Mg2Hf3Ge3 in P63/mcm by r²SCAN → bulk modulus K 110 GPa
Ga4Sc3O10 in No. 166 by r²SCAN → bulk modulus K 98 GPa
ZnPbF6 in No. 148 by r²SCAN → bulk modulus K 26 GPa
CdCu2SiSe4 in No. 121 by r²SCAN → bulk modulus K 67 GPa